First-principles data

formula	symmetry	system	theory	remark	highest zone-center phonon [cm-1]	expt.
InAlO3	R3m	-	PBE+D3(BJ)	without LO-TO splitting	644	-
GaS	-	sheet	r²SCAN+SOC	without LO-TO splitting	363	-
Cd₄Te₃Se	P4̄3m	-	PBE+D3(BJ)	without LO-TO splitting	168	-
PdNbGe	P4/nmm	-	PET-MAD-S 1.6 (machine-learned potential)	without LO-TO splitting	274	-
YSc3InN5	Cm	-	PET-OMat-S+D3(BJ) (machine-learned potential)	without LO-TO splitting	596	-
PtGeSeTe	P4/mmm	-	PET-OMat-S (machine-learned potential)	without LO-TO splitting	150	-
WNi2Al	Fm-3m	-	PW91	without LO-TO splitting	293	-
osbornite (titanium nitride)	-	uniaxial [111] strain of -0.75%	GGA-PBEsol	without LO-TO splitting	542	-
4H-carbon	-	uniaxial [0001] strain of +1.6%, laterally clamped	GGA-PBEsol	without LO-TO splitting	1302	unstrained C (diamond, Fd-3m): highest zone-centre phonon 1332 cm⁻¹ (single crystal, T2g, Raman)
SnHf2O6	C222	-	MACE-MPA-0 (machine-learned potential)	without LO-TO splitting	870	-
CsCl-type nickel monoaluminide	-	-	DFT-LDA	without LO-TO splitting	317	-
ZnAgLaAs₂	P3m1	-	MACE-MPA-0 (machine-learned potential)	without LO-TO splitting	177	-